ordered MoS$_{1.5}$Se$_{0.5}$ in Pmc2$_{1}$, 2D form, 2-layer-thick film / r2SCAN+D3(BJ) (remark: doubtful) / CBM depth below vacuum: 4.85 eV
TlHgCsCl$_{6}$(11$\bar{2}$0) slab in P312, 3.4 Å thin film / r2SCAN+rVV10 / CBM depth below vacuum: 4.15 eV
BiScTe$_{3}$, 2D form / DFT-PBEsol (remark: doubtful) / CBM depth below vacuum: 4.48 eV
Mg2CdZn2Se5 in I-4m2, (100) surface, 8.2 Å film / HISS / CBM depth below vacuum: 3.50 eV